3R-AgCrO2 / DFT-PBEsol (remark: not the ground state) / total magnetic moment per atom 0.8 μ_B/atom
CrBr2 (P-1), -0.5% biaxial strain in the (001) plane / DFT (LDA) / total magnetic moment per atom 0.0 μ_B/atom